Simulation summary

Q: What does r²SCAN give for Cl diffusion along the (11-21)[1-100] symmetric tilt grain boundary in hcp Ru (remark: this method missed its lab check)?
A: The migration barrier of the Cl_Ru–V_Ru complex in the [1-100] direction is 2.27 eV, the migration barrier of the Cl_Ru–V_Ru complex in the [11-2-6] direction is 2.41 eV, the Em^[1-100] (Cl interstitial/interstitialcy) is 0.86 eV and the Em^[11-2-6] (Cl interstitial/interstitialcy) is 0.98 eV.